Calculated properties

1. AsPRu₂ (space group #31): PET-MAD-S 1.6 (machine-learned potential) formation energy -0.45 eV/atom